## perovskite YTiO3 [Pnma], W substituting for Ti, 1 in 8
WC results
remark: doubtful: it includes the strain energy of another functional's geometry
substitution energy: 5.0 eV

## Pb3Sn2HgSe6 [P-1], Sb substituting for Pb (site 2 of 2), 1 in 9
HSE06 results
remark: doubtful: it includes the strain energy of another functional's geometry
substitution energy: 1.1 eV

## Ga₃Al₅N₇P [No. 156], Sn replacing Al (site 1 of 5), substituted fraction x = 1/15
LDA results
remark: doubtful: it includes the strain energy of another functional's geometry
substitution energy: 4.6 eV

## MgIn2SnAs4 [I-42m], Ga substituting for Mg, 1 in 4
HSE06 results
remark: doubtful: it includes the strain energy of another functional's geometry
substitution energy: 1.3 eV

## rock-salt ZrN [Fm-3m], Ta substituting for Zr, 1 in 27
HSE06 results
substitution energy: 1.9 eV

## Pd₄BiSe [No. 12], Ag replacing Pd (next to 1 Bi, 7 Pd and 3 Se), substituted fraction x = 1/16
r²SCAN results
substitution energy: 0.4 eV

## Hf3ZrN2 [P-3m1], W substituting for Zr, 1 in 6
LDA results
remark: doubtful: it includes the strain energy of another functional's geometry
substitution energy: 1.5 eV

## Al₆PAs₅ [No. 21], Te replacing As (site 1 of 3), substituted fraction x = 1/10
r²SCAN+rVV10 results
substitution energy: 1.4 eV

## Ag₂SiTe₃ [No. 8], Pb replacing Ag, substituted fraction x = 1/12
WC results
remark: doubtful: it includes the strain energy of another functional's geometry
substitution energy: 0.1 eV

## Cu₅ZnO₈ [No. 119], Li replacing Cu (4-fold site), substituted fraction x = 1/10
r²SCAN results
remark: doubtful: it includes the strain energy of another functional's geometry
substitution energy: -1.8 eV

## Cd2Zn4SeTe5 [P1], B substituting for Zn (site 1 of 4), 1 in 8
PET-MAD-S 1.6 (machine-learned potential) results
substitution energy: 3.0 eV

## InAl2P3 [R3], Ge substituting for Al (site 1 of 2), 1 in 16
LDA results
remark: doubtful: it includes the strain energy of another functional's geometry
substitution energy: 2.0 eV

## NbTi₂Si₂C₅ [No. 156], Ge replacing Si (site 1 of 2), substituted fraction x = 1/8
r²SCAN results
substitution energy: 1.2 eV

## Hf₅S₆Se₄ [No. 12], I replacing Se (site 1 of 2), substituted fraction x = 1/12
PET-OMAD-S+D3(BJ) (machine-learned potential) results
substitution energy: -0.2 eV

## Ir₃Ni [No. 123], Pt replacing Ni, substituted fraction x = 1/8
TM results
remark: doubtful: it includes the strain energy of another functional's geometry
substitution energy: 0.3 eV

## Sn2Ge2SSe7 [P1], In substituting for Ge (next to 6 Se), 1 in 4
MACE-MPA-0+D3(BJ) (machine-learned potential) results
substitution energy: -0.4 eV

## In₂SbBi [No. 115], Mg replacing In, substituted fraction x = 1/16
PET-MAD-S 1.6 (machine-learned potential) results
substitution energy: 0.0 eV

## La₂Au₄CuGa₃ [No. 115], Ni replacing Au (site 2 of 3), substituted fraction x = 1/16
r²SCAN results
remark: doubtful: it includes the strain energy of another functional's geometry
substitution energy: 0.5 eV

## SrAl₄O₇ [No. 15], Ta replacing Al (site 2 of 2), substituted fraction x = 1/8
HSE06 results
substitution energy: 4.2 eV

## Cd3HgZn2S6 [P3m1], In substituting for Cd (site 1 of 3), 1 in 12
GGA-PBEsol results
substitution energy: 0.9 eV

## zeta-Fe2N-type W₂C, Mo replacing W, substituted fraction x = 1/16
r²SCAN results
substitution energy: -0.2 eV

## CdHg₂ZnTe₄ [No. 111], Ga replacing Zn, substituted fraction x = 1/4
SOGGA11 results
remark: doubtful
substitution energy: 0.9 eV

## monoclinic As2Se3 [P21/c], S substituting for Se (site 1 of 3), 1 in 24
r²SCAN+SOC results
remark: doubtful: it includes the strain energy of another functional's geometry
substitution energy: -0.1 eV

## SbAs3Te6 [P21/m], P substituting for As (site 1 of 3), 1 in 12
r²SCAN+rVV10 results
remark: doubtful: it includes the strain energy of another functional's geometry
substitution energy: 0.4 eV

## orthorhombic perovskite BaTiO₃, Cd replacing Ti, substituted fraction x = 1/8
GGA-PBEsol results
remark: doubtful
substitution energy: 9.5 eV

## WMo2Ge3Si3 [Cm], Mn substituting for Mo (next to 6 Ge and 4 Si), 1 in 6
LDA results
remark: doubtful: it includes the strain energy of another functional's geometry
substitution energy: 1.0 eV

## A15 V₃Al, Pd replacing Al, substituted fraction x = 1/8
GGA-PBEsol results
substitution energy: -0.6 eV

## Ta₃W₅ [No. 229], vanadium replacing Ta, substituted fraction x = 1/12
HSE06 results
substitution energy: 0.2 eV

## ScHf₄Zn₅ [No. 123], Ti replacing Sc, substituted fraction x = 1/4
r²SCAN results
substitution energy: 0.4 eV

## CoPtPdCu [P4mm], Ga substituting for Cu, 1 in 8
r²SCAN results
substitution energy: -1.4 eV

## Rb₂LiInF₆ [No. 225], Sr replacing Rb, substituted fraction x = 1/8
r²SCAN results
substitution energy: -0.1 eV

## AuCu₆Sn₅ [No. 187], Pt replacing Cu (site 1 of 3), substituted fraction x = 1/18
r²SCAN+rVV10 results
remark: doubtful
substitution energy: -1.3 eV